DFT results

- Ca4H2F2Br3Cl (No. 42): HSE06+D3(BJ) arithmetic mean of the Voigt and Reuss shear moduli 23.52 GPa, VRH Young's modulus 58.08 GPa, ω_max(Γ) of the simulation cell 1048 cm⁻¹, excess enthalpy over a mechanical mixture of P-4m2 Ca2HFBr2 and P-4m2 Ca2HFCl2 5.630 meV/atom, νH 0.235
- β-cristobalite SiO2 (No. 122): DFT (r2SCAN) arithmetic mean of the Voigt and Reuss shear moduli 32.76 GPa, VRH Young's modulus 67.71 GPa, c11 89.17 GPa, c12 -44.19 GPa, c13 14.82 GPa, c33 90.03 GPa; vs observed: SiO2 (amorphous, fused silica): Young's modulus = 72 GPa (fibre); SiO2 (amorphous, vitreous): shear modulus = 31 GPa (298 K)
- MnCu3Te4 (No. 215): MACE-MPA-0 (machine-learned potential) arithmetic mean of the Voigt and Reuss shear moduli 13.16 GPa, VRH Young's modulus 33.12 GPa, c11 37.84 GPa, c12 15.33 GPa, c44 14.61 GPa, νH 0.258
- RuRhCoAl (P3m1): PET-OMat-S (machine-learned potential) arithmetic mean of the Voigt and Reuss shear moduli 96.33 GPa, VRH Young's modulus 247.6 GPa, c11 313.5 GPa, c12 117.9 GPa, c13 123.5 GPa, c33 377.6 GPa